Computed values

Ga8PAs7 in Fmm2, neutral P-on-As antisite (site 1 of 3), 32-atom cell / HISS / computed largest energy gap near the Fermi level: 1.953 eV / computed HOMO-LUMO energy gap ΔEHL: 1.953 eV
Sc5Ga3 in C2/m, Hf substituting for Sc (site 3 of 4), 1 in 20 / HSE / DOS near EF (about ±0.4 eV): 0.547 states/eV per atom
LiNbO3-type ZnSnO3 in R3c, Be substituting for Sn, 1 in 8 / N12 / total magnetic moment per cell: 1.999 μB / largest local magnetic moment (spin contribution): 0.305 μB
La2RuSi in R3m, (11-20) surface, 8.4 Å film / r²SCAN / surface energy σ: 0.96 J m-2
monoclinic PdIrSr4 in C2/c, (001) face, 12.8 Å slab / GGA-PBEsol / DOS near EF (about ±0.2 eV): 0.550 states/eV per atom
CrMn2Ga in P4/mmm, (110) surface, 8.0 Å film / GGA-PBEsol (remark: doubtful) / surface energy σ: 2.16 J m-2
hexagonal NiRu3 in P-6m2 / GGA-PBEsol / θD^el: 526.0 K
Sc2SnS4 in P4/mmm, N substituting for S (next to 4 Sc and 2 Sn), 12.5% N / r²SCAN+rVV10 / DOS near EF (about ±0.4 eV): 0.251 states/eV per atom
monoclinic Al2Cu9Sc in C2/m, neutral vacancy on the copper sublattice (6-fold site), 36-site supercell / BEEF-vdW / DOS near EF (about ±0.4 eV): 0.441 states/eV per atom
ZrCu2S3, sulfur-site selenium (next to 2 Cu and 2 Zr) in a sheet, substitution level 1/18 / GGA-PBEsol / ionisation energy: 5.27 eV
monoclinic HgCd3Mg2S6 in Cm, sulfur-site bismuth (next to 3 Cd and 1 Mg), substitution level 1/18 / r²SCAN+rVV10 (remark: doubtful: it includes the strain energy of another functional's geometry) / substitutional energy: 3.66 eV
Sb2STe2 in Pm, sheet, 2 layers / r²SCAN+D3(BJ) (remark: doubtful) / conduction band minimum below the vacuum level: 4.79 eV
trigonal Y3PS2 in P-3m1, neutral phosphorus interstitial, 24-atom supercell, referenced to the pure elements / MACE-MPA-0 (machine-learned potential) / formation energy E_f: 2.54 eV
monoclinic Nb5Ta6 in C2/m, (100) face, 17.6 Å slab / GGA-PBEsol / E_vac − EF: 3.65 eV
tetragonal Mg4K2Cs2SbAs3 in I4mm / HSE / transverse elastic wave velocity in the polycrystal: 1.978 km/s / θD^el: 207.2 K
Ti5InGa2 in I4/mcm, neutral Ga vacancy, 32-atom cell, from the pure elements / GGA-PBEsol / formation energy E_f: 2.50 eV
Pt2Al3 in P-3m1, Ir substituting for Al (11-fold site), 1 in 27 / LDA / DOS near EF (about ±0.4 eV): 0.259 states/eV per atom
tetragonal ZnRh2Mo in P4/mmm, (110) face, 7.9 Å slab / HSEsol (remark: doubtful: it includes the strain energy of another functional's geometry) / surface energy σ: 2.60 J m-2
monoclinic Sn3Si2CGe4 in C2 / HSE (remark: doubtful: it includes the strain energy of another functional's geometry) / ΔH_mix relative to Si5CGe4 (I-4) and Sn5CGe4 (I-4): 13.86 meV atom⁻¹
monoclinic Ga2In3As5 in C2, (100) face, 9.4 Å slab / r²SCAN+D3(BJ) (remark: doubtful: the cells may differ in a second way, such as a distortion that only some of them made, so their differences needn't come from the stated change) / conduction band minimum below the vacuum level: 4.13 eV
orthorhombic Mo3Nb2Ta in Cmm2 / SevenNet-l3i5 (machine-learned potential) (remark: without LO-TO splitting) / maximum zone-center phonon frequency (no LO-TO splitting): 228 cm^-1
ScZrN2 in P4/mmm, (110) surface, 4.5 Å film / PET-OMat-S (machine-learned potential) / surface energy σ: 1.26 J m-2
tetragonal Pd8Ta in I4/mmm, (100) face, 12.4 Å slab / v2-sregTM / E_vac − EF: 4.75 eV
orthorhombic HgCd4S4Te in Imm2, (100) face, 4.2 Å slab / HSE / surface energy σ: 0.24 J m-2